When pyrochlore yttrium hafnate (+1% uniaxial deformation along [110]) is calculated with PET-OMat-S (machine-learned potential), the mean atomic volume is 13.2 A^3/atom.
When YPdAl (P-62m) (on the lattice of YNiAl) is calculated with PBEsol, the mean distance to the closest neighbouring atom is 2.666 angstrom and the Pd-site bond distance averaged over the first neighbor shell is 2.718 angstrom.
When ordered Hf0.5Zr0.5O2 (Cmmm) (under uniaxial strain of +3% in the [100] direction, other dimensions fixed) is calculated with PET-MAD-S 1.6 (machine-learned potential), the strain-induced change in total energy is 14.55 meV/atom and the uniaxial stress (tension positive) is 11.82 GPa.
When dicesium oxide (Cs2O) (R-3m) (applied [0001]–[1-100] shear of +4.5%) is calculated with GLLB-SC (remark: doubtful), the hole effective mass (harmonic mean over directions) is 3.313 m₀.